Formula, Space group, Method, Result
tetragonal CsBiOSe, P4/nmm, hybrid DFT (HSE06), calculated smallest direct gap 1.37 eV; calculated density 5.65 g/cc
antifluorite copper(I) telluride, -, a fit to the RPA's screening (on r²SCAN's bands), inverse screening length μ 1.29 Å⁻¹
TaNbO4Br2, Pm, r²SCAN with spin-orbit coupling, "CBM Rashba splitting parameter calculated with r²SCAN 0.10 eV Å; single-axis share of the spin texture at the conduction band minimum in r²SCAN 98 %; overall single-axis fraction of the CBM spin texture (r2SCAN) 98 %; ΔE_valley (VBM, r2SCAN) 0.000 meV"
BiS2, C2/m, hybrid DFT (HSE06), calculated smallest direct gap 1.92 eV
tetragonal FLiBe (Li₂BeF₄), I-42m, rev-vdW-DF2, calculated density 2.13 g/cc; ΔE vs. competing phases 17 meV atom⁻¹
monoclinic Zn₅Sb₂Br₄, C2, r²SCAN+rVV10, cell volume per atom 28 A^3/atom
tetragonal LiSrN, P4₂/mmc, hybrid DFT (HSE06), calculated smallest direct gap 1.77 eV; calculated density 3.37 g/cc; ΔE vs. competing phases -8 meV atom⁻¹
La2IrI, R-3m, r²SCAN+rVV10, ΔE_f -1.2 eV atom⁻¹